DFT results

| compound | symmetry | case | method | remark | result |
|---|---|---|---|---|---|
| B1 LiCl | - | under biaxial strain of +1.5% in the (110) plane | GGA-PBE | - | average electron effective mass 0.47 m_0 |
| ZrNi4As2 | P42/mnm | +2% equibiaxial strain in (001), other strain components zero | GGA-PBEsol | - | calculated band gap 0.00 eV |
| MoAsI | Pnma | at 6 gigapascals | LDA | - | electronic DOS in a window of about ±0.4 eV centered on the Fermi energy 0.525 states/eV per atom |
| Fe6CoPd | Amm2 | - | GGA-PBEsol | - | average volume per atom 11.7 A^3/atom |
| CsScPBr | R3m | - | HSE | - | calculated band gap 2.62 eV |
| FeZnTe2 | P-4m2 | under biaxial strain of +3.6% in the (001) plane | rev-vdW-DF2 | doubtful | electronic DOS in a window of about ±0.4 eV centered on the Fermi energy 0.797 states/eV per atom |
| TeS2 | P43212 | - | PET-MAD-S 1.6 (machine-learned potential) | - | average volume per atom 27.1 A^3/atom |
| Zr3N4 | I-43d | - | GGA-PBEsol | - | average volume per atom 15.6 A^3/atom |
| Zn4Bi3Sb | P-6m2 | - | MACE-MPA-0 (machine-learned potential) | - | B0 50 GPa |
| Al4NAs2Sb | R3m | - | MACE-MPA-0 (machine-learned potential) | without LO-TO splitting | highest phonon wavenumber at q = 0 (without LO–TO splitting) 674 cm^-1 |
| perovskite SrTaNO2 | - | under biaxial strain of +4.5% in the (100) plane | PET-OMat-S (machine-learned potential) | - | strain energy 59.40 meV/atom; mean in-plane stress (negative in compression) 14.71 GPa |
| ScGaAl6N8 | C2/m | under biaxial strain of +1.5% in the (100) plane | mBJ | - | mh* (harmonic average over directions) 0.577 m_0 |